First-principles data

| Formula | Theory | Total-energy change for the migration step [eV] | Migration barrier [eV] |
|---|---|---|---|
| sodium diffusion via Si⁰–Si²⁺–O at the +3.0% strained Si(001)/SiO2 interface (model A, entry 11, d(Si–Si) = 2.33 Å, ∠Si–O–Si = 138°) | r2SCAN (VASP, relaxed, arrangements: 3, test path: True) | -0.480 | 0.3 |
| Se hopping along Si¹⁺-Si³⁺-O at a Si(001)/SiO2 interface, model A (entry 48: Si-Si 2.38 Å, Si-O-Si 147°) | PET-MAD (a learned potential) | 3.48 | 3.81 |
| Ge migration along Si²⁺–O–Si⁴⁺ at a rough Si(001)/SiO2 interface under -3.0% strain (across 15, ∠Si–O–Si = 142°) | PET-MAD (a learned potential) | 0.712 | 1.66 |
| diffusion of beryllium via the O–Si⁴⁺–O pathway around site 10 in model H of the SiO2/Si(110) interface (∠Si–O–Si = 122° and 120°) | PET-MAD (a learned potential) | -0.188 | 0.973 |
| Pd hopping along Si⁰-Si³⁺-CH2(for O) at a Si(111)/SiO2 interface, model A (entry 45: Si-Si 2.36 Å, Si-O-Si 141°) with charge -1 | PET-MAD (a learned potential) | 1.30 | 1.41 |
| Li hopping along Si⁰-Si²⁺-O at a Si(001)/SiO2 interface, model A (entry 12: Si-Si 2.33 Å, Si-O-Si 138°) | r2SCAN (VASP, relaxed) | -0.954 | 0.242 |
| Al hopping along Si⁰-Si²⁺-O at a rough Si(001)/SiO2 interface (entry 8: Si-Si 2.30 Å, Si-O-Si 132°) with charge +2 | HSE06 | -0.694 | 0.749 |
| H hopping along Si¹⁺-Si¹⁺-S(for O) at a Si(110)/SiO2 interface, model H (entry 26: Si-Si 2.37 Å, Si-O-Si 134°) at +3.0% strain | PET-MAD (a learned potential) | -0.109 | 0.919 |
| S jump along Si(0)-Si(2+)-O in model A of the SiO2/Si(001) interface (entry 15, with Si-Si bond length 2.34 Å and Si-O-Si bond angle 138°) | r2SCAN (VASP, relaxed) | 2.40 | 2.40 |
| gallium diffusing via Si⁰–Si³⁺–O at the SiO2/Si(001) interface (model A, entry 5, Si–Si bond length 2.33 Å, Si–O–Si bond angle 131°) | PET-MAD (a learned potential) | 1.52 | 1.83 |
| O diffusion along the Si³⁺-Si³⁺-O path at the Si(001)/SiO2 interface (model B, entry 36, Si-Si distance 2.26 Å, Si-O-Si angle 145°) | r2SCAN (VASP, on a learned potential's structure) | 6.18 | 6.74 |
| Te diffusing via the Si²⁺-O-Si³⁺ path across bridge 28 (bond angle 144°) in model C of the Si(110)/SiO2 interface strained by +3.0% | HSE06 | 0.840 | 1.25 |
| Se diffusion via the Ge-Si²⁺-O path (Ge on the Si⁰ site) at the SiO2/Si(001) interface (model B, -1.5% strain, entry 21, d(Si-Si) = 2.35 Å, ∠Si-O-Si = 142°) | HSE06 | 2.53 | 3.52 |
| Sb hopping along Si⁰-Si³⁺-O at a Si(110)/SiO2 interface, model A (entry 43: Si-Si 2.37 Å, Si-O-Si 145°) at -7.0% strain | PET-MAD (a learned potential) | -0.406 | 0 |
| N hopping along O-Si⁴⁺-O in amorphous SiO2, model B (around 141: Si-O-Si 164° and 145°) | PET-MAD (a learned potential) | -0.620 | 1.70 |
| Pb hopping along NH(for O)-Si⁴⁺-O at a Si(001)/SiO2 interface, model A (around 28: Si-O-Si 148° and 148°) | PET-MAD (a learned potential) | -0.908 | 0.114 |